We ran r2SCAN on cubic Sc2O3 (Ia-3) (gap: HSE06, wavelength: 589, thickness: 500) and found that its calculated Kane energy parameter of the lowest vertical band-to-band transition is 0.00 eV.
When Ir11Zn6B5 (Pmm2) is calculated with r2SCAN, the mean atomic volume is 12.4 Å³ per atom.
We ran Boltzmann equation in r2SCAN+U on RbCu5V3O13 (P-1) (temperature: 300) and found that its mean fractional phonon linewidth ⟨Γ/ω⟩ at room temperature from r²SCAN+U is 4.1 % and its relative contribution of phonon coherences to the lattice thermal conductivity at room temperature (BTE, r2SCAN+U) is 32.68 %.
We ran r2SCAN on the (011) facet of Nb2CuSi2 (Immm) and found that its E_vac − EF is 4.49 eV.
When Y2CoRu3 (R-3m) is calculated with r2SCAN, the elastic shear modulus is 36 GPa and the E is 102 GPa.
When Hf2InP (P63/mmc) is calculated with the Boltzmann equation for a metal (on r2SCAN's electron-phonon coupling, with PBEsol's spin-orbit correction), the electron λ_mfp (300 K, r2SCAN, any SOC correction applied) is 9.9 nm, the phonon-limited electrical resistivity at room temperature (r2SCAN, including any spin-orbit correction) is 31.02 μΩ cm, the ρ(300 K) for 8 nm × 8 nm wire (r2SCAN, SOC-corrected where applicable) is 37.1 μΩ cm, the Drude relaxation time at room temperature is 17.3 fs, the resistivity along the most resistive direction divided by that along the least resistive (r²SCAN, any spin-orbit correction included) is 1.59 and the phonon-limited resistivity at room temperature along the most conductive direction (r2SCAN, with any spin-orbit correction) is 23.38 μΩ cm.
When Ta2Si (I4/mcm) is calculated with r2SCAN, the ωp,mid/ωp,max (principal values) is 0.79, the total solar absorptance of a smooth, flat surface is 45 %, the visible light transmission (VLT) at 10 nm film thickness is 20 %, the plasmonic quality factor −ε1/ε2 at 633 nm is 0.00, the optical reflectivity at a wavelength of 633 nm is 50 % and the variation of reflectance R with polarisation at 633 nm is 12 points.
We ran r2SCAN on YCu2Si2 (I4/mmm) and found that its K0 is 125 GPa.